Simulation summary

According to r2SCAN meta-GGA, an In atom (bonded to 5 O; to 4 O without the defect; 2.63 Å from the defect) at interstitial H (charge -1; as H on metal; nearest metals Zn at 1.8 Å, In at 1.8 Å, In at 2.6 Å, In at 3.2 Å and Ga at 3.3 Å) in glassy InGaZnO4 (remark: not checked against measurements; a learned potential made the glass; usually not the lowest form at this charge; includes a lasting rearrangement of the glass; without the cell's charged background, about 0.2 eV higher per unit of positive charge; with the core hole its sign may differ) has an initial-state In 1s binding-energy shift (relative to its element's mean in the defect-free film) of -0.02 eV and an initial-state In 1s binding-energy shift (relative to the same atom without the defect) of 0.05 eV.